2H-MoSe2 (P63/mmc) with P on 2.08% of the Se sites (6.7×10²⁰ cm⁻³), bulk layered crystal, periodic array of neutral dopants, at the undoped r2SCAN+rVV10 lattice, no spin-orbit coupling by HSE06 on r2SCAN+rVV10 geometries (remark: not checked against measurements) → band velocity relative to the undoped band's (corrected for the array's band folding, at the Fermi surface) 1, spectral weight kept by the unfolded band (at the Fermi surface) 71 %, share of the band on P (at the Fermi surface) 6.7 %, share of the band on the replaced atom before doping (at the Fermi surface) 0.5 %
H-containing Si vacancy near the interface of Si4O5N2 on (001) Si, 1.0 Å from interface 1 on the Si side by r²SCAN (remark: one site in one model; one charge is only metastable; the passivant doesn't stay bonded at the defect; the defect moves or rebonds away from this site; the same calculation in HSE06 missed its lab check) → transition level above valence band of Si (+2/+1) -1.68 eV
MgO (Fm-3m), Ga on Mg's site next to Ti on Mg's site, charge -1, spin 1, about C2v symmetry, nucleus: Mg with 6 O at 2.10 to 2.15 Å, 2.87 Å from the atom with the most spin, mean of 4 alike by HSE (remark: the isotropic part lacks core polarization) → isotropic ²⁵Mg hyperfine coupling a 0.44 MHz, axial ²⁵Mg hyperfine coupling b (A∥ = a + 2b) -0.25 MHz
gaseous Co(CO)2(NO)(py), name: dicarbonyl(nitrosyl)(pyridine)cobalt by G0W0@ωB97X-D3(BJ)//ωB97X-D3(BJ) (remark: not checked against measurements; spin-contaminated) → binding energy of occupied level 37 (counted from the highest, with levels of like energy grouped) 33.6 eV, binding energy of occupied level 38 (counted from the highest, with levels of like energy grouped) 34.6 eV
alpha-quartz SiO2 (#154), substitutional S impurity at the O site neighboring a Cu interstitial, charge 0, spin 1/2, about C1 symmetry, nucleus: Cu with 2 O at 2.15 to 2.22 Å, 1 S at 2.22 Å and 1 Si at 2.26 Å, part of the defect and with the most spin by r2SCAN on HSE06 geometries (remark: transition-metal guests' couplings missed their lab check; this charge is never the stable one; the orbital term is left out, and may be large) → axial ⁶³Cu hyperfine coupling b (A∥ = a + 2b) 68.9 MHz
a-GaZnO (Ga:Zn = 1:2), Zn atom (bonded to 4 O; 3.45 Å from the defect) at interstitial H (charge +1; as a hydroxyl; nearest metals Zn at 2.4 Å, Zn at 2.4 Å, Zn at 2.4 Å, Ga at 2.6 Å and Zn at 2.8 Å) by r²SCAN (remark: such values missed their lab check; a learned potential made the glass; includes a lasting rearrangement of the glass; the sign means little, as η is near 1) → quadrupole coupling C_Q of ⁶⁷Zn -10.9 MHz, field-gradient asymmetry η 0.98
RuSi (Pm-3m), Ga on Ru's site, rich limits set by the pure elements or spontaneous vacancies, ignoring other compounds by optB86b-vdW on r2SCAN geometries (remark: not checked against measurements; may not be converged with the cell's size) → solution energy (Ru-rich, Ga from bulk Ga) 3.28 eV, solution energy (Si-rich, Ga from bulk Ga) 2.68 eV
amorphous sp²-bonded BN, reaction B-N + H2S → B-SH + H-N of one molecule with one B-N bond, at one 1.46 Å bond picked as typical, with the attacked B bonded to 3 N, and the leaving N to 3 B at angles of 121° and 129° to the bond by r2SCAN on r2SCAN+rVV10 geometries (remark: the same calculation in r2SCAN+rVV10 missed its lab check on reaction energies; the glass is a bond-switching model) → reaction energy (from the free gas and the empty glass, negative if favourable) 0.73 eV
amorphous In-Ga-Zn-O (In:Ga:Zn = 1:4:1), Ga atom (bonded to 5 O; 2.86 Å from the defect) at an O vacancy holding two H (charge 0; as two H on metals; the missing O was bonded to 1 In, 1 Ga and 1 Zn; nearest metals Zn at 2.1 Å, Ga at 2.2 Å, In at 2.6 Å, Ga at 2.8 Å and Zn at 3.1 Å) by r²SCAN (remark: such values missed their lab check; a learned potential made the glass) → quadrupole coupling C_Q of ⁷¹Ga -12.1 MHz, field-gradient asymmetry η 0.89
rhombohedral Bi2Te3, substitutional In impurity at the Bi site, chemical potentials referenced to the elemental phases by rev-vdW-DF2 with HSE06 band edges (remark: not checked against measurements) → formation energy with Fermi level in mid gap 0.07 eV, most stable charge with Fermi level in mid gap 0.00 e
monoclinic HfO2, substitutional C impurity at the O site neighboring a Li interstitial, charge 0, spin 1/2, on the O site with 4 Hf at a mean 2.20 Å, about C1 symmetry, nucleus: O with 3 Hf at 2.04 to 2.15 Å, 2.9 Å from the atom with the most spin by r2SCAN on HSE06 geometries (remark: in a test radical the isotropic part was over 25% off the all-electron value) → isotropic ¹⁷O hyperfine coupling a -11.0 MHz, axial ¹⁷O hyperfine coupling b (A∥ = a + 2b) -4.99 MHz
acid hydrolysis of the Si–O bond in the SiO2 cluster model Si(OH)2F-OSi(OH)3 by aqueous H3O⁺, etchant 1 mol dm⁻³, 1 additional explicit solvent water, associative mechanism by ωB97M-V/SMD//B3LYP-D4 (remark: this method missed its lab check; the change with temperature is unreliable; with so few waters the barrier may be far off) → Gibbs energy barrier at 80 °C (largest rise from the reactants or any minimum reached first) 99.4 kJ/mol, log10 of the Eyring rate per bond in s⁻¹ (80 °C, 1 mol/L of etchant) -1.8, Gibbs energy barrier at 160 °C (largest rise from the reactants or any minimum reached first) 114.7 kJ/mol, log10 of the Eyring rate per bond in s⁻¹ (160 °C, 1 mol/L of etchant) -0.9
amorphous In-Ga-Zn-O (In:Ga:Zn = 1:3:2), Zn atom (bonded to 4 O; 3.92 Å from the defect) (the higher in coupling of 2 such) at an O vacancy holding one H (charge +1; as H on metal; the missing O was bonded to 1 Ga and 3 Zn; nearest metals Zn at 1.9 Å, Zn at 1.9 Å, Ga at 2.4 Å, Zn at 3.0 Å and Ga at 3.4 Å) by r²SCAN (remark: such values missed their lab check; a learned potential made the glass) → quadrupole coupling C_Q of ⁶⁷Zn -12.6 MHz, field-gradient asymmetry η 0.59
SiH3N(CH3)2 adsorbed on Ni-terminated δ-Ni2Si(100) (axes b < a < c) precovered with 22.9 Ni per nm², lateral cell area: 1.05 nm² by rev-vdW-DF2 (remark: this method missed its lab check on clean surfaces; a pose with a barely broken bond is lower; an adsorbed state may be short-lived; it may split as it lands) → adsorption energy (negative if bound) -2.05 eV
anatase TiO2 supercell of 16 formula units with 1 Zn and 2 Sb substituting for Ti, lowest in energy of the arrangements tried, cell shape and volume relaxed, space group C2, parent anatase cell axes with a ≤ b by DFT-LDA (remark: the same calculation in PBEsol on the r2SCAN+rVV10 structure missed its lab check) → optical permittivity along a 6.17, optical permittivity along b 6.17, optical permittivity along c 5.80
the reaction NH3* + I* → NH2* + HI* on Mo(321) precovered with 6.3 I per nm², 1.11 nm² cell by harmonic transition-state theory on optB88-vdW//rev-vdW-DF2 (remark: the same calculation in rev-vdW-DF2 missed its lab check on clean surfaces' barriers) → log10 of the forward rate constant in s⁻¹ (200 °C, per site at unit coverages) -7.8, log10 of the forward rate constant in s⁻¹ (300 °C, per site at unit coverages) -4.3, log10 of the forward rate constant in s⁻¹ (400 °C, per site at unit coverages) -1.8
fluorinated m-ZrO2(-111) with 18.0 F/nm², reaction Zr* + 4 F* + 4 HNMe2(g) → Zr vacancy + Zr(NMe2)4(g) + 4 HF(g) at a top Zr atom (originally bonded to 6 F; already out on the surface, 6.4 Å from its lattice site), on a reconstructed surface, cell area 1.33 nm² by r2SCAN+rVV10 (remark: this method missed its lab check on which materials etch; the surface has many rebuilt forms, and lower ones may exist; the surface is metastable, as it has a lower form) → overall reaction energy per atom removed 7.45 eV
bare (111) surface of cubic bixbyite In2O3, surface O atom (bonded to In, and to Ta of the adsorbate; 1.0 Å above the adsorbate-free surface's top heavy atom) beside reacted TaCl5 (split into Cl4Ta (on In and O) and Cl (on In)), 0.56 nm⁻² coverage by r2SCAN+rVV10 (remark: other products may be lower) → bond length O-In 2.36 Å, bond length O-Ta (to the adsorbate) 1.77 Å
Al8SbAs7 (#216), substitutional Si impurity at the Sb site, alloy with ordered site occupancies by HSE (remark: not checked against measurements) → highest stable charge 0.00 e, lowest stable charge -1 e
Si, Au substitutional neighboring a Ga substitutional, net charge 0, S = 1 spin state, roughly trigonal (C_3v) by DD-PBE0 on HSE06 geometries (remark: the ground state is unsure) → net spin on all the Au atoms 0.31 electrons, net spin on all the Ga atoms 0.03 electrons, net spin on all the Si atoms 1.66 electrons
excess Fe atom in non-crystalline Si3N4, E_F at midgap by HSE06 on r2SCAN geometries (remark: not checked against measurements; a learned potential made the glass; the guest binds to a flaw of the glass in some cells) → most stable charge state 1 e
bare α-Al2O3(0001), surface O atom (bonded to 3 Al, and to B of the adsorbate; 0.1 Å above the adsorbate-free surface's top heavy atom) beside intact adsorbed BMe3, coverage 0.73 per nm² by HSE06 ΔSCF on r2SCAN+rVV10 geometries (remark: its lab check passed, but had no case like this) → core-level O 1s binding energy (from the vacuum level of the adsorbate-free surface, calibrated to one measured line) 536.36 eV, core-level O 1s binding-energy shift (relative to the substrate's own line) 1.12 eV
Hf0.25Zr0.75O2:Ca (Pca2₁, 6.25% cation-site substitution, 3.12% of O sites vacant for charge balance), zero pressure, single Zr23Hf7Ca2O62 SQS realization, uniform (no nucleation or domain walls) switching via Pbcm with through-plane O displacement past the cations by r²SCAN (remark: not checked against measurements) → switching barrier 142.8 meV per formula unit, energy of the reversed state relative to the start, with the dopants left in place 0.5 meV per formula unit, spontaneous polarization (half the charge switched along c) 64.7 μC/cm²
a bilayer of GaSe-type Ga2SeTe (Se-Ga-Ga-Te from the bottom) on GaSe-type Ga2SeTe (Te-Ga-Ga-Se from the bottom) in AbbA BccB stacking, sites lettered from the bottom, anions in capitals by DFT-LDA (remark: not checked against measurements) → interlayer spacing between the facing atomic planes 2.996 Å, electrostatic potential step (vacuum above minus below) -19.7 mV, interlayer shear mode of rigid layers 14.8 cm-1, interlayer breathing mode of rigid layers 24.0 cm-1, mean electrostatic potential at the upper layer's atoms minus the lower's -23.4 mV